Calculated properties

Q: What does PBEsol on HSE06 geometries give for the iron–lithium complex (Fe<sub>Ga</sub>–Li<sub>i</sub>) in alpha-gallium nitride (charge 0, spin 2, about Cs symmetry, nucleus: Ga with 4 N at 1.92 to 2.00 Å and 1 Li at 2.36 Å, 3.39 Å from the atom with the most spin, mean of 2 alike)?
A: The ⁶⁹Ga quadrupole coupling constant is 17.1 MHz and the N↑ − N↓ in the atom's Voronoi cell is 0.006 electrons.